Simulation summary

r2SCAN predicts that antimony substituted for silicon at the (113) twin boundary in C54-structured TiSi$_2$ (most stable site, one solute atom per 0.72 nm², with a the shortest axis and c the longest) has a d$_{min}$(Sb-Ti) at the Sb solute of 2.77 angstrom, a d$_{min}$(Sb-Si) at the Sb solute of 2.79 angstrom, a net Bader charge of the Sb solute of -0.43 e and a Voronoi cell volume of the Sb solute of 17.4 Å³.